First-principles data

Fm-3m Pd(111) on P63/m Ti3Se4(10-10) by r2SCAN+rVV10 -> shortest interatomic distance across the interface 2.33 Å, contact potential difference Φ(film) − Φ(substrate) 1.72 eV